Simulation summary

## α-cristobalite SiO2(101) with 4.9 single silanols per nm², band of the bend of OH bonded to Hf (the higher in wavenumber of 2 such; one mode per cell) at the reacting site after the step Hf-O-H* + SiMe3(NMe2) → Hf-O-SiMe3* + HNMe2 (earlier: HfCl4 binds at O-H and loses Cl as HCl, then H2O replaces the grafted group's Cl with OH, releasing HCl (three times)), 1.6 nm² cell
r2SCAN+rVV10 results
remark: such values missed their lab check in r2SCAN+rVV10; the product may have lower forms; less sure, as it couples to atoms that were held
harmonic frequency: 722 cm^-1

## molybdenite (molybdenum(IV) sulfide) (P6$_{3}$/mmc), Cl-for-S substitution neighboring a C-for-S substitution, 2H polytype, at the measured lattice, charge +1, C3v symmetry, local vibrational mode: the 2nd highest of 2, 2-fold degenerate
r2SCAN results
harmonic vibrational frequency: 616 cm^-1
harmonic vibrational frequency ω calculated with the smaller number of displacements used for comparing DFT functionals: 623 cm^-1
harmonic wavenumber ν̃ with the defect's carbon-12 atom replaced by carbon-13: 594 cm^-1

## Si(110) slab with H atoms on the remaining surface sites, band of the bend of SiH bonded to three Si (4 modes per cell) at the reacting site after the step SnH4(g) → SnH3* + H* (at two bonded surface atoms (bare Si and bare Si)), slab model with a cell area of 1.3 nm²
PBEsol results
remark: the product may have lower forms
intensity-weighted harmonic frequency ΣI_iω_i/ΣI_i: 591 cm^-1

## hydroxylated (001) face of monoclinic-phase HfO$_{2}$ with bridge-bonded OH at an areal density of 7.6 nm⁻², gain peak (mostly the O-H stretch of OH bonded to two Hf) in the infrared difference spectrum (after less before, reacting groups only, field normal to the surface, 20 cm-1 line width) of the step O-H* + MoO2Cl2 → O-MoO2Cl* + HCl, slab model with a cell area of 1.1 nm²
r2SCAN+rVV10 results
remark: such values missed their lab check in r2SCAN+rVV10; the product may have lower forms
harmonic frequency: 3836 cm^-1